We ran HSE06 hybrid DFT on CsF6Rh in R-3, rhombohedral and found that its net spin moment is 0.25 μB/atom.

We ran HSE06 hybrid DFT on Cu2GeO4 in Fddd, orthorhombic (under biaxial strain of +1% in the (110) plane) and found that its out-of-plane strain ε⊥ for the (110) orientation is -0.756 %.

We ran r2SCAN meta-GGA on Na2S4SbSc in P2/m, monoclinic and found that its cell volume per atom is 21.5 Å^3/atom.

We ran GGA-PBEsol on Hg5Cu in P4/mmm (remark: without LO-TO splitting) and found that its ω_max(Γ) is 138 cm-1.

When La2MgPt2 in Immm, orthorhombic is calculated with SevenNet-0 (machine-learned potential) (remark: doubtful: it relaxed to a cell whose proportions differ from the given one's by over 8%), the bulk modulus B is 82 GPa.

We ran PBEsol+D3 on F6NO2P in Cmmm, orthorhombic (under 2 GPa) (remark: doubtful: it relaxed to a cell whose proportions differ from the given one's by over 8%; without LO-TO splitting) and found that its ω_max(Γ) is 2374 cm-1.

We ran HSE06 hybrid DFT on ordered Mg0.75Zn0.25O in P3m1, trigonal (under biaxial strain of +1.5% in the (0001) plane) and found that its theoretical minimum direct energy gap is 3.827 eV.

When TaAs in I41md (+0.5% uniaxial strain along [001]) is calculated with r²SCAN+SOC, the strain energy Es is 0.246 meV/atom and the tension-positive uniaxial stress is 0.944 GPa.

We ran MACE-MPA-0 (machine-learned potential) on AlBaZn2 in Fm-3m, cubic and found that its lowest Γ-point phonon frequency excluding acoustic modes (imaginary reported as negative) is 86.39 cm-1.

When In5C3N in P63mc is calculated with PET-MAD-S 1.6 (machine-learned potential), the E_form is 0.67 eV per atom.

When O8SiTiZr2 in C222, orthorhombic is calculated with HSE06 hybrid DFT, the theoretical minimum direct energy gap is 4.177 eV.

When C3Ca2 in Pnnm, orthorhombic is calculated with r2SCAN meta-GGA, the harmonic mean of the directional hole effective masses is 1.380 m_0.